Na8SF6 (space group R-3); AK13; mean high-frequency relative permittivity 1.788; long-wavelength index of refraction (isotropic average) 1.337; optical birefringence (extraordinary minus ordinary) 0.001
KRbMgZn₂Se₄ (space group Cm); DFT (PBEsol); mean high-frequency relative permittivity 5.413; long-wavelength index of refraction (isotropic average) 2.327
MgCd₄ZnSe₆ (space group P3m1); DFT (PBEsol) (remark: doubtful); mean high-frequency relative permittivity 7.078; mean κ_lat (T = 300 K) 4.289 W/(m K); 300 K lattice thermal conductivity (LTC) transverse to the c axis 4.703 W/(m K); phonon thermal conductivity along the c-axis at room temperature 3.461 W/(m K); lattice thermal conductivity (κ_xx + κ_yy + κ_zz)/3 at room temperature with one isotope per element 4.374 W/(m K)
Ba₂GaTaO₆ (space group Fm3̄m); DFT-LDA; mean high-frequency relative permittivity 4.887; long-wavelength index of refraction (isotropic average) 2.211; optical birefringence (extraordinary minus ordinary) 0.000; lowest optical-branch frequency at the BZ center (negative for an imaginary mode) 137.2 cm-1
Rb₂PdAsP (space group P2₁/m), -2.4% biaxial strain in the (001) plane; DFT (PBEsol) (remark: doubtful); mean high-frequency relative permittivity 7.963; long-wavelength index of refraction (isotropic average) 2.822
AgAuBi₂O₄ (space group C2/m); DFT (PBEsol); mean high-frequency relative permittivity 6.912; long-wavelength index of refraction (isotropic average) 2.629
CsRb₂AgF₄ (space group Imm2); SG4; mean high-frequency relative permittivity 2.490; long-wavelength index of refraction (isotropic average) 1.578
AgSbF₆ (space group R3̄); DFT (PBEsol); mean high-frequency relative permittivity 2.471; long-wavelength index of refraction (isotropic average) 1.572
Mg2Cd2Zn2Se5S (space group C2); r2SCAN+D4; mean high-frequency relative permittivity 5.485; long-wavelength index of refraction (isotropic average) 2.342
NaH₂I (space group Pmmn); DFT (PBEsol); mean high-frequency relative permittivity 2.590; long-wavelength index of refraction (isotropic average) 1.609
MgZrIrTl (space group F4̄3m); DFT-LDA (remark: doubtful); mean high-frequency relative permittivity 22.20; long-wavelength index of refraction (isotropic average) 4.711
cubic spinel CdIn₂O₄, -2% biaxial strain in the (110) plane; r2SCAN+D3(BJ)-ATM; mean high-frequency relative permittivity 4.336; long-wavelength index of refraction (isotropic average) 2.082
CdS (space group P4₂/mnm); DFT (PBEsol) (remark: doubtful); mean high-frequency relative permittivity 5.934; long-wavelength index of refraction (isotropic average) 2.436 [measured: CdS (P63mc): refractive index 2.48 (at 630 nm); CdS (wurtzite, P63mc): electronic permittivity 5.2 (298 K)]
BaZnOS (space group P63mc); PBEsol+U; mean high-frequency relative permittivity 4.950; long-wavelength index of refraction (isotropic average) 2.225; optical birefringence (extraordinary minus ordinary) -0.217
Ba₂La₂Cu₂S₄TeSe (space group Amm2); DFT (PBEsol) (remark: doubtful); mean high-frequency relative permittivity 6.892; long-wavelength index of refraction (isotropic average) 2.625
Sr₃SSe₂ (space group Immm); r2SCAN meta-GGA; mean high-frequency relative permittivity 4.554; long-wavelength index of refraction (isotropic average) 2.134
NaHfZrN₃ (space group C2/m); r2SCAN meta-GGA; mean high-frequency relative permittivity 7.041; long-wavelength index of refraction (isotropic average) 2.653
Cs2KSc3Te6 (space group C2/m); DFT (PBEsol) (remark: doubtful); mean high-frequency relative permittivity 8.496; long-wavelength index of refraction (isotropic average) 2.915
Li2H4O2BrI (space group Pmm2); r2SCAN meta-GGA; mean high-frequency relative permittivity 2.982; long-wavelength index of refraction (isotropic average) 1.727
Rb₂LuInI₆ (space group Fm3̄m); DFT-LDA; mean high-frequency relative permittivity 4.195; long-wavelength index of refraction (isotropic average) 2.048; optical birefringence (extraordinary minus ordinary) 0.000
CdZn₃Se₄ (space group Pm), on the lattice of MgZn3Se4; DFT (PBEsol) (remark: doubtful); mean high-frequency relative permittivity 7.375; long-wavelength index of refraction (isotropic average) 2.716
Ac3LuO6 (space group Cm); DFT (PBEsol); mean high-frequency relative permittivity 4.575; long-wavelength index of refraction (isotropic average) 2.139
CsKCd2Cl4Br2 (space group I4/mmm); GAM; mean high-frequency relative permittivity 3.265; long-wavelength index of refraction (isotropic average) 1.807; optical birefringence (extraordinary minus ordinary) 0.069
Sr2SnO4 (space group Cmce); r2SCAN meta-GGA; mean high-frequency relative permittivity 3.637; long-wavelength index of refraction (isotropic average) 1.907